Calculations on the band of the O-H stretch of OH bonded to Si (2 modes per cell) at the reacting site before the step O-H* + Ru(EtCp)(dmpd) → O-Ru(EtCp)* + Hdmpd (dmpd = 2,4-dimethylpentadienyl) on hydroxylated α-cristobalite SiO$_2$(101) (single silanols, 4.9 OH/nm²) (1.6 nm² cell) with rev-vdW-DF2 (remark: not checked against measurements) yield an IR intensity per cell with the field normal to the surface of 6.0 km/mol.

With DFT (PBEsol), we obtain for the band of the Ge-H stretch of GeH bonded to Ge and two Si (one mode per cell) at the reacting site before the step Cl* + H* → HCl(g) (at the two atoms of one dimer (Ge-Cl and Ge-H)) on otherwise clean Si(001)-2×1 (2.4 nm² cell) (remark: not checked against measurements; rough, from few k-points) an integrated IR absorption intensity per cell, summed over both in-plane polarisations of 45 km/mol.